Computed values

c-Si, substitutional zinc atom next to a substitutional aluminum atom, charge 0, spin 1/2, about Cs symmetry, nucleus: Si with 4 Si at 2.35 to 2.36 Å, 3.8 Å from the atom with the most spin, mean of 2 alike by DD-PBE0 on HSE06 geometries (remark: the cell is far too small for this state) -> net spin on the atom (in its Voronoi cell) 0.021 electrons